Calculated properties

Crystal & Symmetry & Theory & Cell volume per atom [Å^3/atom] \\
\hline
intermetallic Ta$_{3}$Al$_{3}$Bi$_{4}$ & Cm & r²SCAN+rVV10 & 24 \\
Cu₂RhTiO₆ & Cccm, #66 & r2SCAN & 10 \\
LiCrHP$_{2}$O$_{7}$ & P$\bar{1}$ & r²SCAN+U & 11 \\
LiFeS$_{2}$ (lithium iron sulfide) & R3m & r²SCANh & 20 \\
SrGeO2 & P4/n & r2SCAN & 23 \\
intermetallic Th$_{4}$PaPt$_{4}$Cd & P4/m & r2SCAN & 25 \\
Pb$_{3}$TiO$_{4}$ (lead titanium oxide) & Pm & r²SCAN+U+rVV10 & 17 \\
AuGaZrO$_{4}$ (gold gallium zirconium oxide) & C2/m & r2SCAN & 14 \\
CaSn$_{3}$Te$_{4}$ (calcium tin telluride) & Pm$\bar{3}$m & r²SCAN+rVV10 & 32 \\
CuNbO$_{4}$ (copper niobium oxide) & P2$_{1}$/m & r2SCAN & 12 \\
GaTiN$_{2}$ (gallium titanium nitride) & R$\bar{3}$m & r2SCAN & 10 \\
L10 PtCd & - & r2SCAN & 17 \\
Ba$_{2}$MnAlN$_{3}$ (barium manganese aluminum nitride) & P$\bar{1}$ & r2SCAN & 18 \\
TiSn$_{3}$O$_{5}$ (titanium tin oxide) & P2$_{1}$/c & r²SCAN+rVV10 & 17 \\
Sr$_{5}$O$_{3}$ (strontium oxide) & P4/nmm & r2SCAN & 28 \\
Co$_{3}$Si$_{5}$ (cobalt silicide) & C2/m & r2SCAN & 12 \\